Simulation summary

rev-vdW-DF2//r2SCAN+rVV10 run on clean Ge0.875Sn0.125(001)-2×1, strained to the lattice of Ge (−1.9%), reaction AsH3(g) → AsH2* + H* (dissociative adsorption) at the two atoms of one dimer (bare Ge and bare Ge), 2.56 nm² cell (remark: not checked against measurements; one random arrangement of the alloy) finished: E_ads before reaction (negative = bound) = -0.59 eV, overall reaction energy, from the separated reactants to the product = -1.35 eV
r2SCAN run on TiN (titanium(III) nitride) (Fm-3m), uniaxial tension along [111] superimposed on a constant hydrostatic pressure of 8 GPa, other stress components relaxed, stress and strain relative to the hydrostatic state (remark: past the first instability in r2SCAN) finished: transverse strain ε_⊥ orthogonal to [1-10] and the load under an applied tensile strain of 35% = -4.6 %, transverse strain ε_⊥ orthogonal to [1-10] and the load under an applied tensile strain of 37.5% = -4.7 %, transverse strain ε_⊥ orthogonal to [1-10] and the load under an applied tensile strain of 40% = -4.8 %, transverse strain ε_⊥ orthogonal to [1-10] and the load under an applied tensile strain of 42.5% = -5.1 %, transverse strain ε_⊥ orthogonal to [1-10] and the load under an applied tensile strain of 45% = -5.4 %, transverse strain ε_⊥ orthogonal to [1-10] and the load under an applied tensile strain of 47.5% = -6.0 %
ωB97M-V//PBE0-D3(BJ) run on gas-phase reaction Ti(NH2)(OMe)3 → Ti(NH2)(OMe)2 + OMe (remark: not checked against measurements; unsure, as CCSD(T) disagrees) finished: enthalpy of bond dissociation at 298 K = 374.1 kJ mol⁻¹, Gibbs free energy of reaction at 298 K and 1 bar = 324 kJ mol⁻¹, Gibbs free energy of reaction at 500 K and 1 bar = 288 kJ mol⁻¹, Gibbs free energy of reaction at 700 K and 1 bar = 252 kJ mol⁻¹
r2SCAN ΔSCF on r2SCAN+rVV10 geometries run on clean InP(110) slab, Cl atom (in Cl3Hf; bonded to Hf; Cl-Hf 2.28 Å) of the adsorbed product of the step HfCl4 → HfCl3* + Cl*, coverage = 0.68/nm2 (remark: its lab check passed, but had no case like this; the product may have lower forms) finished: Cl 2p3/2 BE (vs. E_vac of the adsorbate-free surface, one-point calibration to experiment) = 204.71 eV
r2SCAN+rVV10 run on PH3 adsorbed on bare In0.5Ga0.5As(110), coverage 0.69 per nm², intact (remark: the alloy is an ordered stand-in) finished: shortest bond from adsorbate P to surface Ga = 2.49 Å, largest Δd(P-H) on adsorption = -0.011 Å
r2SCAN+rVV10 run on single Co atom on freestanding GaS monolayer with one S vacancy in the top S layer (remark: not checked against measurements; a trap on the path costs more to leave; from below, a trap on the path costs more to leave; leaving the opening costs more) finished: E_a for penetration of the sheet from above, from the landing site = 1.44 eV, activation energy for passing through the sheet from below, starting from the landing site = 0.45 eV
HSE06 on r2SCAN+rVV10 geometries run on isolated slab with 4 metal-atom layers built from bulk ferroelectric Pca21 ZrO₂ in the (101) orientation, [001] polar axis, 1×2 in-plane supercell, 1 extra O²⁻ on the positive surface and 1 missing from the negative surface per 74 Å² (remark: not checked against measurements; it may have no barrier to the lower form; only metastable) finished: γ_surf (mean of both faces) = 1.6 J/m^2, ΔE vs. bulk monoclinic (P21/c) = 979.1 meV per cation, reaction energy ΔE_r for placing charges on the bare slab's two surfaces (per pair, exothermic if negative) = -0.314 eV, vacuum level offset ΔE_vac (positive polar face minus negative polar face) = -0.05 eV, ionization energy shift with respect to the bare film (referenced to the bulk band edge, average of both faces) = 0.54 eV
optB88-vdW on rev-vdW-DF2 geometries run on bare Ta(110), ordered monolayer of the carboxylic acid C13H26O2 (R-COOH → RCOO* + ½ H2, R = dodecyl), 5.21 molecules per nm², 2 per cell (remark: this kind of calculation missed its lab check; such changes were mostly too negative; noisy by about 0.05 eV; a carboxylate has bent over, and binds through its carbon too) finished: work function shift ΔΦ on coating = -1.72 eV